First-principles data

HSEsol run on LaMnCoGe2 (I-4m2) (remark: doubtful) finished: average volume per atom = 19 Å³ per atom
PET-MAD-S 1.6 (machine-learned potential) run on Zn2SeTe (P3m1) finished: isotropic shear modulus μ (Hill approximation) = 26.52 GPa, modulus of elasticity (Hill average) = 68.19 GPa, elastic constant C11 = 89.75 GPa, elastic constant C12 = 37.71 GPa, elastic constant C13 = 28.94 GPa, elastic constant C33 = 106.8 GPa
HSE06 hybrid DFT run on CuI (F-43m), on the lattice of CuAt finished: nearest-neighbor distance averaged over all atoms = 2.731 Å, mean distance between the iodine site and the 4 closest atoms = 2.731 Å
r2SCAN meta-GGA run on LiCo2GaO4 (I-42m) (remark: without LO-TO splitting) finished: highest optical phonon frequency at Γ = 638 1/cm
r2SCAN meta-GGA run on Fe2AgAl3 (P4/mmm) finished: net magnetization = 0.2 μB per atom
HSE06+BSE run on RbK2H2F (I4/mmm) finished: E_B of the lowest-lying direct exciton = 1.244 eV, E_X (lowest bright state) = 3.707 eV, refractive index n at 589 nm with electron-hole interaction = 1.816
DFT-LDA run on Cs2SrCd2S4 (C2/m) finished: calculated band-gap energy = 1.7 eV
DFT (PBEsol) run on FeCo2Ga (Fm-3m), +1.6% biaxial strain in the (001) plane finished: minimum optical phonon frequency ω_min at the Γ point (imaginary modes negative) = 209.3 1/cm